formula, space group, system, functional, remark, result
Sc3PtZn3Si2, P-62m, "(10-10) surface, 11.3 Å film", PBEsol, -, electronic DOS in a window of about ±0.2 eV centered on the Fermi energy 0.448 states/eV per atom
trigonal Ni3 Ru5(112̄0) surface, "P3m1, #156", 5.3 Å film, SevenNet-l3i5 (machine-learned potential), -, surface energy γ 2.8 J m⁻²
trigonal Cr1 F6 In1 Sn1, "P3, #143", "2D sheet, 2 layers", rev-vdW-DF2, -, calculated band gap 0.0 eV
monoclinic Ni3 Ru1 Si4 Ti4, "Pm, #6", "neutral ruthenium-on-titanium antisite defect (site 1 of 4), 24-atom cell, from the pure elements", r²SCAN, -, formation energy E_f 0.9 eV
rhombohedral Bi1 Ca2 Sb1(112̄0) surface, "R3m, #160", 9.8 Å film, r²SCAN, -, nearest-neighbor distance averaged over all atoms 3.083 angstrom; film thickness (nucleus to nucleus) 7.632 angstrom; minimum distance between any two atoms 2.994 angstrom
tetragonal Au3 Nb1, "P4/mmm, #123", -, r²SCAN, -, length of lattice vector a 2.916 angstrom; unit cell dimension c 8.230 angstrom
rhombohedral C1 Rh1 Ta2, "R3̄m, #166", "vanadium substituting for tantalum, 1 in 14", mBEEF, -, electronic DOS in a window of about ±0.4 eV centered on the Fermi energy 0.555 states/eV per atom
cubic Ba2 Fe1 O6 Ru1, "Fm3̄m, #225", "nitrogen substituting for oxygen, 1 in 24", HSE06, not the ground state; doubtful, largest atomic spin magnetic moment 4.168 μB